Calculated properties

Co_6 cluster on β-Si₃N₄(10-10) with 4.5 NH₂ and 4.5 NH groups per nm² (lowest-energy structure found, unreacted with the surface) was studied in HSE06+D3(BJ)//r2SCAN+rVV10 (remark: the same calculation in r2SCAN+rVV10 missed its lab check; may include a change of the surface itself; an atom lies within the surface), where its binding energy per atom against isolated adatoms (positive if bound) equals 0.99 eV.

Mg_2 on clean rutile TiO₂(110) (lowest-energy structure found, unreacted with the surface) was studied in rev-vdW-DF2 (remark: the same calculation in r2SCAN+rVV10 missed its lab check; depends on the slab's thickness), where its binding energy per atom against isolated adatoms (positive if bound) equals 0.05 eV, its energy to detach one atom as an isolated adatom equals 0.09 eV, its energy per atom relative to the bulk metal equals -0.85 eV and its binding energy per atom against free atoms (positive if bound) equals 2.22 eV.

Within r2SCAN+rVV10, a supported Au3 cluster on low-cristobalite SiO₂(101) covered with OSiMe3 at 2.4 groups/nm² and OH at 2.4 groups/nm² (lowest-energy structure found, unreacted with the surface) (remark: this method missed its lab check; may include a change of the surface itself; an atom lies within the surface) is found to have a binding energy per atom against isolated adatoms (positive if bound) of 1.24 eV, an energy to detach one atom as an isolated adatom of 0.83 eV, an energy per atom relative to the bulk metal of 1.89 eV and a binding energy per atom against free atoms (positive if bound) of 1.93 eV.

a 4-atom In nanocluster on the (0001) face of 4H-SiC, with one hydrogen atom bound to each outermost silicon atom (lowest-energy structure found, unreacted with the surface) was studied in r2SCAN+rVV10 (remark: this method missed its lab check; a larger cell may hold a lower, longer shape), where its binding energy per atom against isolated adatoms (positive if bound) equals 1.12 eV, its energy to detach one atom as an isolated adatom equals 1.98 eV, its binding energy per atom against free atoms (positive if bound) equals 1.47 eV and its energy to split into adsorbed clusters of 2 and 2 atoms equals 2.00 eV.

Within HSE06+D3(BJ)//r2SCAN+rVV10, a 6-atom Ir cluster on the bare m-ZrO₂(-111) surface (lowest-energy structure found, unreacted with the surface) (remark: the same calculation in r2SCAN+rVV10 missed its lab check; rests on an intact structure that is metastable against reacting with the surface; the program warned about an electronic state) is found to have a binding energy per atom against isolated adatoms (positive if bound) of 1.91 eV and an energy to split into adsorbed clusters of 4 and 2 atoms of 2.44 eV.

Within PBEsol, a 5-atom In cluster on Mo(110), with half a layer of O in threefold hollows (2×1) (lowest form found, unreacted with the surface) (remark: the same calculation in r2SCAN+rVV10 missed its lab check; a larger cell may hold a lower, longer shape) is found to have a binding energy per atom against isolated adatoms (positive if bound) of 0.06 eV, an energy to detach one atom as an isolated adatom of 0.10 eV, a binding energy per atom against free atoms (positive if bound) of 2.79 eV and an energy to split into adsorbed clusters of 3 and 2 atoms of -0.16 eV.

2-atom In cluster on the clean buckled-dimer Ge(100)-p(2×2) surface (lowest-energy structure found, unreacted with the surface) was studied in rev-vdW-DF2 (remark: the same calculation in r2SCAN+rVV10 missed its lab check; may include a change of the surface itself), where its binding energy per atom against isolated adatoms (positive if bound) equals 0.09 eV, its energy to detach one atom as an isolated adatom equals 0.19 eV and its binding energy per atom against free atoms (positive if bound) equals 2.54 eV.

W_3 on H-terminated Si(100)-(2×1), one H per dimer atom (lowest-energy configuration found, surface reaction allowed) was studied in rev-vdW-DF2 (remark: the same calculation in r2SCAN+rVV10 missed its lab check; an atom lies within the surface; includes the cost of raising sunken adatoms to the surface; it reacts with the surface, and a lower structure may well be missing), where its binding energy per atom against isolated adatoms (positive if bound) equals 0.99 eV.

Mo_6 on hydroxylated monoclinic HfO₂(-111) (2.3 terminal, 2.3 bridging OH per nm²) (lowest-energy structure found, unreacted with the surface) was studied in r2SCAN+rVV10 (remark: this method missed its lab check; the intact adatom is only metastable; rests on an intact structure that is metastable against reacting with the surface), where its binding energy per atom against isolated adatoms (positive if bound) equals 2.23 eV and its energy to detach one atom as an isolated adatom equals 3.05 eV.

a 4-atom Bi cluster on bare ZrN(100) (lowest form found, unreacted with the surface) was studied in r2SCAN+rVV10 (remark: this method missed its lab check), where its binding energy per atom against isolated adatoms (positive if bound) equals -0.01 eV, its binding energy per atom against free atoms (positive if bound) equals 2.99 eV and its energy to split into adsorbed clusters of 2 and 2 atoms equals 0.60 eV.

Within RPBE, a cluster of 2 platinum atoms on the tungsten (110) surface with half a monolayer of oxygen ordered (2×1) in threefold hollow sites (lowest-energy structure found, unreacted with the surface) (remark: the same calculation in r2SCAN+rVV10 missed its lab check; rests on an intact structure that is metastable against reacting with the surface) is found to have a binding energy per atom against isolated adatoms (positive if bound) of 0.03 eV, an energy to detach one atom as an isolated adatom of 0.05 eV, an energy per atom relative to the bulk metal of 0.09 eV and a binding energy per atom against free atoms (positive if bound) of 4.74 eV.

a 5-atom W cluster on monolayer WS2 (lowest form found, unreacted with the surface) was studied in PBEsol (remark: the same calculation in r2SCAN+rVV10 missed its lab check; the intact adatom is only metastable; rests on an intact structure that is metastable against reacting with the surface), where its binding energy per atom against isolated adatoms (positive if bound) equals 3.68 eV and its energy to detach one atom as an isolated adatom equals 4.32 eV.